Simulation summary

m-HfO₂, Te substituting for O (Te_O), charge -1, spin 1/2, on the O site with 3 Hf at a mean 2.08 Å, about C1 symmetry, nucleus: Hf with 7 O at 2.05 to 2.24 Å, 3.45 Å from the atom with the most spin | DD-PBE0 on HSE06 geometries (remark: hardly checked against measurements for such a metal; the orbital term is left out, and may be large; the isotropic part lacks core polarization) | A_iso(¹⁷⁷Hf): 8.65 MHz | axial part (A∥ − A_iso)/2 of the ¹⁷⁷Hf hyperfine tensor: -0.30 MHz